Calculated properties

Formula  Symmetry  System  Method  Remark  Substitution energy [eV]
hexagonal Nb3S4  P6_3/m  Zr replacing Nb (ZrNb), substituted fraction x = 1/12  DFT-PBEsol  -  -0.97
monoclinic Ga2Al2NP3  Pm  Sn replacing Al (SnAl) (site 1 of 4), substituted fraction x = 1/8  r2SCAN+SOC  -  2.42
tetragonal Nb4NiAs  P4/mcc  Ti replacing Nb (TiNb), substituted fraction x = 1/16  PET-OMat-S (machine-learned potential)  -  -0.35
monoclinic Hf4Zr3CN6  Cm  O replacing N (ON) (site 6 of 6), substituted fraction x = 1/18  DFT-HSE06  doubtful: it includes the strain energy of another functional's geometry  -1.13
A15 V3Ge  Pm-3n  Rh replacing vanadium (Rh_V), substituted fraction x = 1/24  r2SCAN+SOC  -  -1.05
monoclinic Cu2HgSnS2Te2  C2  Mg replacing Cu (MgCu), substituted fraction x = 1/8  DFT (LDA)  doubtful: it includes the strain energy of another functional's geometry  -1.42
Mn2IrN  P-6m2  Fe substituting for Mn, 1 in 18  SevenNet-l3i5 (machine-learned potential)  -  -0.04
L12 Pt3Al  -  Cd replacing Al (CdAl), substituted fraction x = 1/8  DFT-PBEsol  -  2.19
tetragonal Ba4AgZn  P4/mmm  Cd replacing Zn (CdZn), substituted fraction x = 1/4  r2SCAN+SOC  doubtful: it includes the strain energy of another functional's geometry  -0.29
TiTa2Nb5  I4/mmm  Zr substituting for Ti, 1 in 4  DFT-r2SCAN  -  0.23
tetragonal Sc4Ge2N  I4/mmm  C replacing N (CN), substituted fraction x = 1/5  SevenNet-0 (machine-learned potential)  -  2.51
tetragonal Y2MnNi4P3  P-4m2  Re replacing Mn (ReMn), substituted fraction x = 1/4  DFT-r2SCAN  -  1.41
trigonal TiTaGe  P31m  Nb replacing Ti (NbTi), substituted fraction x = 1/9  DFT-PBEsol  -  0.84
monoclinic LaAuZn2Si  C2  Ge replacing Si (GeSi), substituted fraction x = 1/5  DFT-PBEsol  -  0.01
Ti5Se4  I4/m  In substituting for Ti (12-fold site), 1 in 15  optB88-vdW  doubtful: it includes the strain energy of another functional's geometry  2.02
orthorhombic Ca2Pt4GaSi3  C222  Al replacing Si (AlSi) (5-fold site), substituted fraction x = 1/9  optPBE-vdW  doubtful: it includes the strain energy of another functional's geometry  -0.26
tetragonal Fe6CoGe  P4/mmm  Ir replacing Co (IrCo), substituted fraction x = 1/4  MACE-MPA-0 (machine-learned potential)  -  0.02
orthorhombic BiSbOS2  Cmme  Se replacing S (SeS) (4-fold site), substituted fraction x = 1/12  r2SCAN+D3(BJ)  -  0.19
monoclinic ordered In0.75Ga0.25As0.625Sb0.375  Pm  Te replacing As (TeAs) (site 3 of 5), substituted fraction x = 1/10  DFT-r2SCAN  -  0.34
monoclinic ordered ZrS1.25Se0.25Te0.5  Pm  N replacing S (NS) (site 5 of 5), substituted fraction x = 1/15  rVV10  -  0.82
monoclinic Sc3In2GaN6  Pm  Cd replacing Sc (CdSc) (site 3 of 3), substituted fraction x = 1/12  DFT (LDA)  doubtful: it includes the strain energy of another functional's geometry  6.27
hexagonal SrAu3Zn2  P6/mmm  Ga replacing Zn (GaZn), substituted fraction x = 1/12  DFT-r2SCAN  -  -0.01
orthorhombic Cd2HgSe2Te  Imm2  S replacing Te (STe), substituted fraction x = 1/5  DFT-PBEsol  -  -0.34
monoclinic Tl3BS3  P2_1/m  As replacing S (AsS) (site 2 of 2), substituted fraction x = 1/12  DFT-HSE06  doubtful: it includes the strain energy of another functional's geometry  2.38
rhombohedral NiB4  R-3m  P replacing B (PB) (7-fold site), substituted fraction x = 1/52  AM05  doubtful: it includes the strain energy of another functional's geometry  1.68
half-Heusler DyPdBi  -  Cu replacing Pd (CuPd), substituted fraction x = 1/8  DFT-PBEsol  doubtful: the cells may be in different spin or electronic states, so their differences needn't come from the stated change  0.43
ZrS  P4/nmm  Au substituting for Zr, 1 in 16  DFT-PBEsol  -  2.61
double perovskite La2NiRuO6  -  Fe replacing Ni (FeNi), substituted fraction x = 1/4  DFT-HSE06  doubtful: it includes the strain energy of another functional's geometry  -0.30
LaIn2BiTe4  P2/m  Sn substituting for Bi, 1 in 4  DFT-r2SCAN  -  -0.06
monoclinic CoI2O6  P2_1  S replacing O (SO) (site 1 of 6), substituted fraction x = 1/24  r2SCAN+rVV10  doubtful: it includes the strain energy of another functional's geometry  2.39
tetragonal Mg2TiIr5B2  P4/mbm  Zr replacing Ti (ZrTi), substituted fraction x = 1/4  r2SCAN+SOC  doubtful: it includes the strain energy of another functional's geometry  0.88
AgIn2SbTe2  Cm  Zn substituting for In, 1 in 12  PET-OMat-S (machine-learned potential)  -  0.01